GaN (gallium(III) nitride) (space group P63mc), arsenic on the nitrogen site at the undissociated basal-plane screw dislocation, Burgers vector 1/3⟨11-20⟩, line along ⟨11-20⟩, core structure: shuffle set, in the middle of a six-membered ring, one defect per 12.7 Å of line / r²SCAN / distance from As to its nearest atom (at the core, charge 0) 2.31 Å / Löwdin charge of As (at the core, charge 0) -0.20 e / distance of its best site from the core's centre (charge 0) 1.4 Å / excess Voronoi volume of its best site in the clean core (charge 0) 3.2 %
GaP (space group F-43m), As on Ga's site at the P core of the 30° Shockley partial, Burgers vector 1/6⟨112⟩, line along ⟨110⟩, glide plane (111), core structure: glide set, with its core atoms paired along the line, one defect per 15.4 Å of line / r²SCAN / distance from As to its nearest atom (in the bulk, charge +1) 2.44 Å / Löwdin charge of As (in the bulk, charge +1) 0.32 e / Hirshfeld moment of As (in the bulk, charge +1) 0.10 μB